Simulation summary

Task: estimate the HSE06 result for CuScS₂ in P3m1, trigonal.
Answer: ΔE_f -1.49 eV atom⁻¹

Task: estimate the r2SCAN result for MgGa2SiN4 in Pmn21.
Answer: ΔE_f -1.00 eV atom⁻¹

Task: estimate the r2SCAN result for yttrium molybdate in C2/c, monoclinic.
Answer: ΔE_f -2.73 eV atom⁻¹

Q: What does r2SCAN+rVV10 give for Bi₄As₃Te in Pm, monoclinic?
A: The ΔE_f is -0.02 eV atom⁻¹.

Q: What does r2SCAN give for RhIr₇ in Fm3̄m, cubic?
A: The ΔE_f is -0.01 eV atom⁻¹.

Q: What does r2SCAN give for Nb₃AlN in Cmcm, orthorhombic?
A: The ΔE_f is -0.76 eV atom⁻¹.

Task: estimate the r2SCAN result for Sr₇Mn₄O₁₃ in P2₁/c, monoclinic.
Answer: ΔE_f -2.72 eV atom⁻¹

Task: estimate the r2SCAN result for YCrTeO6 in P-31c.
Answer: ΔE_f -2.35 eV atom⁻¹